DFT results

| compound | space group | case | theory | remark | electron affinity [eV] | observed |
|---|---|---|---|---|---|---|
| (110) cubic FrAt surface | Pm3̄m | d_slab = 9.9 Å | HSE06 | - | 2.00 | - |
| TiPtSe4 | C2/m | sheet, 2 layers | HSE06+D3 | - | 4.69 | - |
| trigonal InGaSe₂ | P3m1 | 2D sheet, 2-layer-thick film | rev-vdW-DF2 | - | 4.95 | - |
| Pb4O2SBr2 | C2/m | (010) surface, 6.1 Å film | LDA | - | 3.66 | - |
| (100) orthorhombic Cs₂SnBrI₃ surface | Immm | d_slab = 8.6 Å | PBEsol | - | 3.29 | - |
| (100) orthorhombic RbBa₂TaO₅ surface | Immm | d_slab = 8.1 Å | HSE12 | - | 0.75 | - |
| (010) monoclinic Sr₂LuNbO₆ surface | P2₁/c | d_slab = 5.8 Å | r2SCAN | - | 1.45 | - |
| (112̄0) trigonal Cs₂LiIrBr₆ surface | P3̄m1 | d_slab = 7.4 Å | LDA | - | 3.52 | - |
| (112̄0) rhombohedral SrNiF₆ surface | R3̄m | d_slab = 7.1 Å | r2SCAN | - | 7.29 | - |
| (010) orthorhombic Na₄TlI₅ surface | Immm | d_slab = 13.2 Å | PBEsol | - | 2.12 | - |
| monoclinic Mo₅S₃Se₇ | Cm | 2D sheet, 1 layer thick | r2SCAN+D3(BJ) | doubtful | 4.13 | - |
| (112̄0) rhombohedral CuGePS surface | R3m | d_slab = 7.5 Å | r2SCAN | - | 4.72 | - |
| rhombohedral As | - | 2D sheet, 2-layer-thick film | r2SCAN+D3(BJ) | - | 4.05 | - |
| (010) monoclinic SrGaTaO₅ surface | C2/c | d_slab = 9.2 Å | r2SCAN | - | 4.06 | - |
| (112̄0) hexagonal SrAuAs surface | P6₃/mmc | d_slab = 8.9 Å | PBEsol | - | 3.44 | - |
| (100) tetragonal Li₂MgTiO₄ surface | I4̄m2 | d_slab = 8.1 Å | HSE06 | - | 1.88 | - |
| (100) monoclinic Sc₅Ga₂N₇ surface | C2/m | d_slab = 9.8 Å | PBEsol | doubtful: this method may have relaxed the cell to another structure than the given one | 3.75 | - |
| (110) cubic KNa₂Sb surface | Fm3̄m | d_slab = 8.2 Å | HSE06 | - | 2.82 | KNa2Sb (Fm-3m): electron affinity = 1 eV |
| (010) orthorhombic Ga₂AsSb surface | Pmn2₁ | d_slab = 16.7 Å | HISS | - | 4.06 | - |
| (010) monoclinic PbCdOCl₂ surface | P2₁/c | d_slab = 12.0 Å | r2SCAN | - | 3.36 | - |
| (0001) rhombohedral Bi₂Se₃ surface | R3̄c | d_slab = 13.0 Å | r2SCAN | - | 3.82 | - |
| (100) orthorhombic CsAlH₂ surface | Cmcm | d_slab = 14.8 Å | LDA | - | 2.35 | - |
| (001) orthorhombic PbO₂ surface | Pnnm | d_slab = 8.5 Å | SCAN+rVV10 | - | 6.74 | - |
| Ba2Cu2Cd2S5 | C2/m | (100) surface, 6.6 Å film | PBEsol | - | 2.34 | - |